{"compound": "C16H10AgClN2O4", "space_group": "Pc, no. 7", "method": "r2SCAN+rVV10", "electron effective mass along [001] [m₀]": 1.3, "conduction-band effective mass along b [m₀]": 5.5, "electron effective mass m* parallel to the reciprocal axis a* [m₀]": 12}
{"compound": "BiSmNa2Se4", "space_group": "P2/m, no. 10", "method": "r2SCAN+rVV10", "average QTAIM atomic volume of Na [Å^3]": 9.6, "average QTAIM atomic volume of Sm [Å^3]": 18.6, "average QTAIM atomic volume of Bi [Å^3]": 23.2, "average QTAIM atomic volume of Se [Å^3]": 37.3}
{"compound": "Al7Zn4Ca3", "space_group": "C2/m, no. 12", "method": "r2SCAN", "rigidity modulus [GPa]": 46.1, "Young's modulus of elasticity [GPa]": 112, "Poisson's ratio": 0.22, "density [g cm⁻³]": 3.55, "bulk modulus (K) [GPa]": 65.4, "A_U": 0.15}
{"compound": "La4GeBiS2", "space_group": "P2/m, no. 10", "method": "r2SCAN+rVV10", "total DOS at the Fermi energy calculated with SOC [per eV per atom]": 0.32}